Calculated properties

[MS1] orthorhombic Tl5P3S3 (Pmm2): enthalpy of formation = 0.1 eV atom⁻¹
[r²SCAN] orthorhombic Pb3GeS3Se (Pmmm): enthalpy of formation = -0.5 eV atom⁻¹
[r²SCAN+D3(BJ)-ATM] tetragonal ordered Rh5Zn0.5Cd0.5 (I4/mmm): enthalpy of formation = 0.0 eV atom⁻¹
[r²SCAN] tetragonal Zr2TiGa (P4/mmm): enthalpy of formation = -0.3 eV atom⁻¹
[BLYP] tetragonal Zr4WCr (P4/mmm) (remark: doubtful: it includes the strain energy of another functional's geometry): enthalpy of formation = 0.1 eV atom⁻¹
[r²SCAN] Mg3GaN3 (P4/mmm): enthalpy of formation = -0.6 eV atom⁻¹
[LDA] monoclinic Ba2ZnO2Cl2 (C2/m) (remark: doubtful: it includes the strain energy of another functional's geometry): enthalpy of formation = -2.5 eV atom⁻¹
[GGA-PBEsol] monoclinic HfMoTi2Si4 (Pm): enthalpy of formation = -0.7 eV atom⁻¹
[HSE] stannite Ag2CdSnSe4 (remark: doubtful: it includes the strain energy of another functional's geometry): enthalpy of formation = -0.4 eV atom⁻¹; vs experiment: Ag2CdSnSe4 (orthorhombic, Cmc21): formation enthalpy = -300.8 kJ/mol (298 K, EMF)
[GGA-PBEsol] tetragonal InGaAl2Sb4 (P-4m2): enthalpy of formation = -0.1 eV atom⁻¹
[PBEsol+D3(BJ)] tetragonal LaAgTe (P4/nmm) (remark: doubtful: it includes the strain energy of another functional's geometry): enthalpy of formation = -0.8 eV atom⁻¹
[PET-OMAD-S (machine-learned potential)] BeGePAs (I212121): enthalpy of formation = -0.2 eV atom⁻¹
[r²SCAN+rVV10] tetragonal Mg2CuAu4 (I4/mmm): enthalpy of formation = -0.3 eV atom⁻¹
[HSE] rhombohedral WNbS2Se2 (R3m) (remark: doubtful: it includes the strain energy of another functional's geometry): enthalpy of formation = -0.9 eV atom⁻¹
[HSE] trigonal Cu2Al3 (P-3m1): enthalpy of formation = -0.2 eV atom⁻¹
[MACE-MPA-0 (machine-learned potential)] rhombohedral ZnSiO3 (R-3c): enthalpy of formation = -2.1 eV atom⁻¹; vs experiment: ZnSiO3 (phase not stated): formation enthalpy = -1260 kJ/mol, or -2.612 eV/atom (298 K)
[r²SCAN] tetragonal Ag2AuTlTiTe4 (P-42m): enthalpy of formation = -0.3 eV atom⁻¹
[HSE] MgLaZnIn2 (I-4m2) (remark: doubtful: it includes the strain energy of another functional's geometry): enthalpy of formation = -0.4 eV atom⁻¹
[PET-MAD-S 1.6 (machine-learned potential)] Ga3Al3B2P8 (R3m): enthalpy of formation = -0.4 eV atom⁻¹
[GGA-PBEsol] Zn4SeSPo2 (I-4): enthalpy of formation = -0.4 eV atom⁻¹
[GGA-PBEsol] orthorhombic InAlO3 (Pmn21): enthalpy of formation = -2.1 eV atom⁻¹
[r²SCAN] monoclinic CrAsS4 (C2/m) (remark: doubtful: it includes the strain energy of another functional's geometry): enthalpy of formation = -0.4 eV atom⁻¹
[r²SCAN-L] Sn2SSeTe2 (P3m1) (remark: doubtful: it includes the strain energy of another functional's geometry): enthalpy of formation = -0.2 eV atom⁻¹
[revTPSS] rhombohedral MgGeS3 (R-3) (remark: doubtful: it includes the strain energy of another functional's geometry): enthalpy of formation = -0.7 eV atom⁻¹